NaMoSbO5 in P21/c by r²SCAN -> stiffness coefficient c46 4.4 GPa
V5FeRu2 in I4/mmm by r²SCAN -> stiffness coefficient c11 330 GPa, stiffness coefficient c12 155 GPa, stiffness coefficient c13 114 GPa, stiffness coefficient c33 317 GPa, stiffness coefficient c44 79.6 GPa, stiffness coefficient c66 124 GPa
CuV3O8 in Cm by r²SCAN -> stiffness coefficient c44 34.7 GPa, stiffness coefficient c55 32.8 GPa, stiffness coefficient c66 40.9 GPa, stiffness coefficient c15 10.1 GPa, stiffness coefficient c25 -5.5 GPa, stiffness coefficient c35 8.8 GPa
C2H6KN4O4P in Fdd2 by r2SCAN+rVV10 -> stiffness coefficient c11 48.4 GPa, stiffness coefficient c12 22.9 GPa, stiffness coefficient c13 28.4 GPa, stiffness coefficient c22 73.1 GPa, stiffness coefficient c23 17.7 GPa, stiffness coefficient c33 39.3 GPa
C5H4LiNO3S in P-1 by r2SCAN+rVV10 -> stiffness coefficient c45 3.0 GPa, stiffness coefficient c46 -2.4 GPa, stiffness coefficient c56 -3.3 GPa
K2Dy4Cu4Se9 in C2/m by r²SCAN -> stiffness coefficient c46 -0.1 GPa
BaTiV2O8 in P-3m1 by r²SCAN -> stiffness coefficient c11 157 GPa, stiffness coefficient c12 78.6 GPa, stiffness coefficient c13 39.1 GPa, stiffness coefficient c33 101 GPa, stiffness coefficient c44 33.2 GPa, stiffness coefficient c14 9.6 GPa
SrZn2MnF8 in I-4 by r2SCAN+U -> stiffness coefficient c11 122 GPa, stiffness coefficient c12 69.9 GPa, stiffness coefficient c13 56.1 GPa, stiffness coefficient c33 108 GPa, stiffness coefficient c44 16.5 GPa, stiffness coefficient c66 8.1 GPa
AgV2O6 in C2/c by r²SCAN (remark: elastically unstable) -> stiffness coefficient c44 14.2 GPa, stiffness coefficient c55 22.1 GPa, stiffness coefficient c66 -37.0 GPa, stiffness coefficient c15 -0.3 GPa, stiffness coefficient c25 -1.9 GPa, stiffness coefficient c35 -6.2 GPa
C2H12F6N2O6P2U2 in P-1 by r2SCAN+rVV10 -> stiffness coefficient c24 -8.8 GPa, stiffness coefficient c25 -6.7 GPa, stiffness coefficient c26 -7.8 GPa, stiffness coefficient c34 -1.6 GPa, stiffness coefficient c35 1.4 GPa, stiffness coefficient c36 4.1 GPa
minyulite (KAl2(PO4)2(OH)·4H2O) by r2SCAN+rVV10 -> stiffness coefficient c11 116 GPa, stiffness coefficient c12 55.2 GPa, stiffness coefficient c13 17.6 GPa, stiffness coefficient c22 134 GPa, stiffness coefficient c23 37.6 GPa, stiffness coefficient c33 97.7 GPa
MgWO4 in C2/c by r²SCAN (remark: elastically unstable) -> stiffness coefficient c11 287 GPa, stiffness coefficient c12 37.9 GPa, stiffness coefficient c13 101 GPa, stiffness coefficient c22 85.3 GPa, stiffness coefficient c23 51.1 GPa, stiffness coefficient c33 254 GPa